DFT results

crystal, symmetry, case, method, remark, volume [Å³/atom]
Au5 Mg1 Zn2, "I4/mmm, tetragonal", -, PET-MAD-S 1.6 (machine-learned potential), -, 16.6
La3 S7 Ta1, "Cmcm, orthorhombic", +2% biaxial strain in the (001) plane, HSE06 hybrid DFT, -, 24.8
Co1 Pt7, "I4/mmm, tetragonal", -, MACE-MPA-0 (machine-learned potential), not the ground state, 15.2
Co1 Si1 Zr1, "Pnma, orthorhombic", +1.5% biaxial strain in the (100) plane, PET-OMAD-S (machine-learned potential), -, 14.6